First-principles data

At the HSE level, NaLiCd3O4 in Cm, no. 8 shows a Na-site bond length averaged over the 6 nearest neighbours of 2.626 Å.